Simulation summary

## Y₅Ru₂O₁₂ (yttrium ruthenium oxide) (C2/m), (112̄) facet, O termination above RuO₄, from the bulk band edges
HSE results
electron affinity: 4.1 eV

## LaScF₆ (lanthanum scandium fluoride) (Fm3̄m), (110) facet, 2 F termination above LaScF₂, from the bulk band edges
HSE results
electron affinity: 2.0 eV

## SbOF3 (P-1), (100) surface, ending in F over F and F, from the bulk band edges
HSE results
electron affinity: 6.2 eV

## Na₂OsO₄ (sodium osmium oxide) (P6̄2m), (112̄0) facet, 2 Na termination above 2 O, from the bulk band edges
r²SCAN results
electron affinity: 3.0 eV

## CuCoF4 (Cmmm), (110) surface, ending in half a plane of Cu over F, from the bulk band edges
r²SCAN+U results
electron affinity: 6.0 eV

## Bi₃Mn₂O₁₄Sb₃ (R3̄m), (011̄2) facet, a half-occupied layer of Bi₂Sb₂ termination above O, from the bulk band edges
r²SCAN+U results
electron affinity: 2.3 eV

## AgBSe2 (I-42d), (101) surface, ending in Se over B, from the bulk band edges
r²SCAN results
electron affinity: 3.5 eV

## cinnabar (mercury sulfide), (101̄0) facet, a half-occupied layer of S termination above Hg, from the bulk band edges
HSE results
electron affinity: 4.2 eV

## La₄Cu₆MnS₁₀ (lanthanum copper manganese sulfide) (P1̄), (001) facet, a half-occupied layer of S termination above Cu, from the bulk band edges
r²SCAN results
electron affinity: 3.4 eV

## Ba₂ErCl₇ (barium erbium chloride) (P2₁/c), (010) facet, Ba termination above Cl and Cl, from the bulk band edges
r²SCAN+rVV10 results
remark: 4f levels left out
electron affinity: 1.1 eV

## CrFInO₄ (C2/m), (111̄) facet, O (out of CrO) termination above Cr (out of CrO) and 2 O, from the bulk band edges
HSE results
electron affinity: 6.1 eV

## Rb₃MnH₅ (rubidium manganese hydride) (I4/mcm), (110) facet, Rb termination above 2 H, from the bulk band edges
r²SCAN results
electron affinity: 0.6 eV

## Rb₂Se₅ (rubidium selenide) (P2₁2₁2₁), (001) facet, Se termination above RbSe, from the bulk band edges
r²SCAN+rVV10 results
electron affinity: 3.6 eV

## K2CrO4 (Pnma), (100) surface, ending in K over 3 O, Cr and KO, from the bulk band edges
r²SCAN results
electron affinity: 3.3 eV

## ISe₂Tl₅ (I4/mcm), (101) facet, a half-occupied layer of Tl termination above Se, from the bulk band edges
HSE results
electron affinity: 3.1 eV

## magnesium sesquicarbide (C2/m), (201̄) facet, C termination above Mg, C and Mg, from the bulk band edges
HSE results
electron affinity: 2.1 eV